DFT (PBEsol) run on Fe2Si (P-62m), at 3 GPa finished: change in volume = -3.352 %
r2SCAN meta-GGA run on CuGaOSe (P3m1), at 7.5 GPa finished: change in volume = -7.890 %
r2SCAN meta-GGA run on SbSO (I4/mmm), at a pressure of 2 GPa finished: change in volume = -2.292 %
DFT (PBEsol) run on RhCuCo₄Ti₂ (P4/mmm), at a pressure of 7.5 GPa finished: change in volume = -3.069 %
HSE06+D3 run on CO₂ (P4₂/mnm), at a pressure of 2 GPa (remark: doubtful: two programs disagree under rVV10) finished: change in volume = -15.17 %
rev-vdW-DF2 run on PF₃ (P6₃), at a pressure of 2 GPa finished: change in volume = -19.00 %
r2SCAN meta-GGA run on SbNiF6 (R-3), at 4.5 GPa finished: change in volume = -12.43 %
r2SCAN meta-GGA run on Ga₂InBSb₄ (R3m), at a pressure of 1 GPa finished: change in volume = -1.728 %
r2SCAN+rVV10 run on InB₂N₃ (P6₃/m), at a pressure of 3 GPa finished: change in volume = -5.420 %
r2SCAN+rVV10 run on PtS₂F₂ (C2/m), at a pressure of 4.5 GPa finished: change in volume = -11.83 %
r2SCAN meta-GGA run on Sn₃Si₃C₈ (R3m), at a pressure of 4.5 GPa finished: change in volume = -2.413 %
DFT (PBEsol) run on Mn₄Pt₃ (R3), at a pressure of 10 GPa (remark: not the ground state; doubtful: the cells may be in different spin or electronic states, so their differences needn't come from the stated change) finished: change in volume = -13.52 %
DFT (PBEsol) run on Co₅NbTi₄ (P4/mmm), at a pressure of 4 GPa finished: change in volume = -1.739 %
HSE06+D3 run on CIN (R3m), at a pressure of 2 GPa finished: change in volume = -18.96 %
HSE06 hybrid DFT run on AgLi₂AsI₆ (R3̄), at a pressure of 2 GPa finished: change in volume = -8.161 %
r2SCAN meta-GGA run on Ta₅CN₄ (R3̄m), at a pressure of 6 GPa finished: change in volume = -1.716 %
r2SCAN meta-GGA run on TaTi3Si4C8 (R3m), at 8 GPa finished: change in volume = -3.743 %
r2SCAN meta-GGA run on Ag₂CaSe₄ (I4₁/a), at a pressure of 1 GPa finished: change in volume = -2.431 %
r2SCAN+D3(BJ) run on FeCl₂F₆ (R3̄), at a pressure of 6 GPa finished: change in volume = -15.23 %
DFT (PBEsol) run on Mn₃Ge (P6₃/mmc), at a pressure of 8 GPa finished: change in volume = -3.476 %
HSE06 hybrid DFT run on Be8CoIrAl2 (P-4m2), at 6 GPa finished: change in volume = -3.117 %
r2SCAN meta-GGA run on hexagonal ZrO (P6̄2m), at a pressure of 10 GPa finished: change in volume = -4.248 %
r2SCAN meta-GGA run on In7Te10 (R32), at 3 GPa finished: change in volume = -11.65 %
r2SCAN+D3(BJ) run on C₄H₈N₃O₄As (P1), at a pressure of 0.5 GPa finished: change in volume = -3.104 %